Calculated properties

Formula; Space group; Case; Functional; Remark; ΔE_sub [eV]
Ni6AgS8; R-3; Se substituting for S (next to 1 Ag and 3 Ni), 1 in 16; DFT (r2SCAN); -; 0.31
tetragonal V5Sb4; I4/m; niobium-on-vanadium substitution (12-fold site), 1/15 substitution; DFT-LDA; doubtful: it includes the strain energy of another functional's geometry; -0.29